Computed values

Compound & Symmetry & System & Functional & Remark & Result \\
\hline
surface reaction RhCl(PF3)2(ads) + B(ads) → Rh(PF3)2(ads) + BCl(ads) on Rh(100) & - & - & harmonic transition-state theory on optB88-vdW//rev-vdW-DF2 & the same calculation in rev-vdW-DF2 missed its lab check on barriers; a ligand is bound by another atom than usual; the barrier may be far too high, as the path may not begin at the reactant's lowest pose & log10 of the backward rate constant in s⁻¹ (300 °C, per site at unit coverages) 7.9 \\
reaction O2* → 2 O* on Ru(10-15) precovered with 2.2 tmm per nm² & - & 1.35 nm² cell, tmm: trimethylenemethane & harmonic transition-state theory on RPBE//rev-vdW-DF2 & the layer rearranges into a lower form than its reference; counts from the reactant's rearranged layer; the search may have missed a lower arrangement of the layer; no saddle was found on the path & log10 of the backward rate constant in s⁻¹ (300 °C, per site at unit coverages) -16.3 \\
amorphous Al2SiO5 & - & reaction Si-O + HCl → Si-Cl + H-O of one molecule with one Si-O bond, at one 1.57 Å bond picked for a low transition state, with the attacked Si bonded to 4 O, and the leaving O to 1 Si and 1 Al at an angle of 134° to the bond, with the molecule beside it, before it reacts & r2SCAN+rVV10 & a learned potential made the glass; other bonds change too & Bader charge of the attacked Si 3.25 e; Bader charge of the leaving O -1.58 e; Bader charge of the molecule's Cl -0.51 e; Bader charge of the transferred H 0.46 e \\
the gas-phase reaction WCl2(NMe2)4 → WCl2(NMe2)3 + NMe2 & - & - & a collision-limit estimate on r2SCAN-D4//PBE0-D3(BJ) & not checked against measurements & log10 of an upper bound on the high-pressure rate constant in s⁻¹ (200 °C) -0.5 \\
RuSi & Pm-3m & dissolved Rh, rich limits set by the pure elements or spontaneous vacancies, ignoring other compounds & RPBE on r2SCAN geometries & the same calculation in r2SCAN missed its lab check; this route is in doubt & equilibrium activation energy of diffusion by Ru vacancies, from its most stable site (Ru-rich) 4.62 eV; equilibrium activation energy of diffusion by Si vacancies, from its most stable site (Ru-rich) 3.92 eV; equilibrium activation energy of diffusion by Ru vacancies, from its most stable site (Si-rich) 4.15 eV; equilibrium activation energy of diffusion by Si vacancies, from its most stable site (Si-rich) 5.33 eV \\
otherwise H-passivated Si(001)-(2×1) surface & - & band of the umbrella of GeH3 bonded to Ge (one mode per cell) at the reacting site after the step Ge2H6(g) → Ge2H5* + H* (at the two atoms of one dimer (bare Si and bare Ge)), 2.4 nm² per periodic cell & r2SCAN+rVV10 & not checked against measurements; the product may have lower forms & infrared intensity (per cell, field normal to the surface) 2.2 km/mol \\
Ta substituting for W at the (114)[1-10] symmetric tilt grain boundary in C11b WSi2 & - & one solute atom per 0.82 nm² & PBEsol & not checked against measurements & segregation energy from a substitutional site in bulk WSi2 (negative if bound) (most stable site) -0.32 eV \\
wurtzite AlN & P63mc & B on Al's site next to Ca on Al's site, charge +1, spin 1, about C1 symmetry, nucleus: Ca with 5 N at 2.18 to 2.92 Å, part of the defect, 2.92 Å from the atom with the most spin & HSE06 & the isotropic part lacks core polarization & isotropic ⁴³Ca hyperfine coupling a -8.86 MHz; axial ⁴³Ca hyperfine coupling b (A∥ = a + 2b) -3.36 MHz \\
gaseous GaCl2(hfac) & - & name: dichloro(hexafluoroacetylacetonato)gallium & PBE0-D3(BJ)//ωB97X-D3(BJ) & not checked against measurements & vertical ionization energy 10.58 eV; adiabatic ionization energy 10.10 eV; vertical electron affinity 2.22 eV; adiabatic electron affinity 2.80 eV; anion vertical detachment energy 3.34 eV \\
amorphous InZnO_x (In/Zn = 1/3) & - & O atom (neighbours Zn at 1.92 Å (which has 4 O), Zn at 1.93 Å (4 O), In at 2.06 Å (5 O), Zn at 2.32 Å (4 O); 3.52 Å from the defect) at an O vacancy (charge +2; the missing O was bonded to 2 In and 1 Zn; nearest metals In at 2.4 Å, In at 2.4 Å, Zn at 2.7 Å, Zn at 3.0 Å and Zn at 3.4 Å), 1 eV broadening, energies calibrated against the measured ZnO peak & r2SCAN with a full core hole & not checked against measurements; a learned potential made the glass & peak cross-section of the O K-edge absorption (1st of 3 peaks) 0.95 Mb; peak cross-section of the O K-edge absorption (2nd of 3 peaks) 0.86 Mb; peak cross-section of the O K-edge absorption (3rd of 3 peaks) 0.58 Mb \\
rutile germanium(IV) oxide & - & vanadium atom occupying a Ge lattice site, charge -1, spin 1, about D2h symmetry, nucleus: Ge with 6 O at 1.84 to 1.92 Å, 3.44 Å from the atom with the most spin, mean of 4 alike & HSE06 & the isotropic part lacks core polarization & principal ⁷³Ge hyperfine value (smallest in size) -3.41 MHz; principal ⁷³Ge hyperfine value (middle in size) -3.42 MHz; principal ⁷³Ge hyperfine value (largest in size) -3.89 MHz \\
wurtzite gallium mononitride & P63mc & complex of a B atom occupying a Ga lattice site and a P atom occupying a N lattice site, charge +1, spin 1/2, about Cs symmetry, nucleus: N with 1 B at 1.57 Å and 3 Ga at 2.02 to 2.05 Å, 2.83 Å from the atom with the most spin, mean of 2 alike & HSE06 & this charge is never the stable one & net p spin on the atom (in its PAW sphere) 0.069 electrons \\
substitutional P at the S site in a freestanding 2H-MoS2 monolayer under a compressive biaxial strain of 2% & - & - & dielectric-dependent range-separated hybrid r2SCAN & depends on the cell's size; a charge is only barely stable; such values missed their lab check & transition level above valence band (+1/0) 0.11 eV; transition level below conduction band (+1/0) 2.91 eV; transition level relative to the vacuum level (+1/0) -6.47 eV \\
amorphous InGaZnO4 & - & reaction Ga-O + HCl → Ga-Cl + H-O of one molecule with one Ga-O bond, at one 1.87 Å bond picked for a low transition state, with the attacked Ga bonded to 5 O, and the leaving O to 2 Ga and 1 Zn at angles of 115° and 123° to the bond & r2SCAN on r2SCAN+rVV10 geometries & the same calculation in r2SCAN+rVV10 missed its lab check on reaction energies; a learned potential made the glass; other bonds change too; the search is unsure in glasses with a metal; the molecule falls apart with no barrier; the attacked bond doesn't fully break; includes a lasting rearrangement of the glass & reaction energy (from the free gas and the empty glass, negative if favourable) -0.13 eV \\
Ni2AuSn4 & R-3m & - & r2SCAN + Boltzmann transport & this method missed its lab check & phonon-limited resistivity at 673 K (along a) 18.5 μΩ cm; phonon-limited resistivity at 673 K (along c) 44.8 μΩ cm; phonon-limited resistivity at 673 K (averaged over directions) 23.0 μΩ cm \\
interstitial-type O defect near the interface of an orthorhombic Hf0.5Zr0.5O2(100) layer on non-crystalline SiO2 & - & 1.2 Å into the amorphous SiO2 from interface 1, bonded to 1 O + 1 Si at charge +2, bonded to 1 Hf + 1 Si at charge -2, Fermi level at the VBM of orthorhombic Hf0.5Zr0.5O2, against O2 molecules & r2SCAN & one site in one model; not converged with the cell's size; not checked against measurements & formation energy (charge -2) 3.88 eV \\